Computed values

compound	symmetry	case	theory	remark	result
Pd3Ag4	Immm	(100) surface, 4.2 Å film	r2SCAN+D3(BJ)-ATM	-	work function 4.38 eV
Ca₅Ir₃O₁₂	P6̄2m	Sn incorporated on the Ir sublattice, 1 in 6	r2SCAN+SOC	-	density of states within about 0.4 eV of the Fermi level 0.369 states/eV per atom
Ti₅P₃	P6₃/mcm	neutral Ti antisite on the P site, 32-atom cell	HSEsol	-	density of states within about 0.4 eV of the Fermi level 0.560 states/eV per atom
Y₄CS₃	I4/mmm	I incorporated on the S sublattice (site 1 of 2), 1 in 12	r2SCAN+SOC	-	density of states within about 0.4 eV of the Fermi level 0.315 states/eV per atom
(100)-oriented AuAg surface	Pmma	11.9 Å film	r2SCAN meta-GGA	-	surface energy 0.88 J/m2
AuNbS₃	Cmcm	neutral Au vacancy, 30-atom cell	GGA-PBEsol	-	density of states within about 0.4 eV of the Fermi level 0.265 states/eV per atom
Ga₄SnSb₂Se	I4̄2m	-	GGA-PBEsol	-	theoretical gap between filled and empty levels 0.017 eV
(100)-oriented Ti₂PtNi₂ surface	P4/mbm	10.1 Å film	PET-OMat-S (machine-learned potential)	-	surface energy 2.09 J/m2
B2 VRu	Pm3̄m	-	GGA-PBEsol	-	density of states within about 0.4 eV of the Fermi level 1.625 states/eV per atom
antiperovskite La₃AlN	Pm3̄m	Ge incorporated on the Al sublattice, 1 in 8	r2SCAN+SOC	-	density of states within about 0.4 eV of the Fermi level 0.505 states/eV per atom
(010)-oriented ordered Cd₀.₅Zn₀.₅O surface	Pna2₁	6.9 Å film	r2SCAN meta-GGA	-	ionization energy 5.97 eV
MgPb4S4Se	Imm2	(100) surface, 4.1 Å film	revTPSS	-	electron affinity 2.81 eV
(112̄0)-oriented TiZnGa surface	P6₃/mmc	4.2 Å film	r2SCAN meta-GGA	-	density of states within about 0.2 eV of the Fermi level 1.139 states/eV per atom
CaTiF5	C2/c	Cl substituting for F (site 1 of 3), 1 in 20	r2SCAN meta-GGA	-	theoretical widest gap near the Fermi level 3.966 eV; theoretical gap between filled and empty levels 0.947 eV
NbAuAl	P-6m2	(11-20) surface, 8.7 Å film	HSE12s	doubtful: it includes the strain energy of another functional's geometry	surface energy 1.75 J/m2
Ca₅Pb₃	P6₃/mcm	-	PET-OMat-S (machine-learned potential)	-	volume 33.8 Å³/atom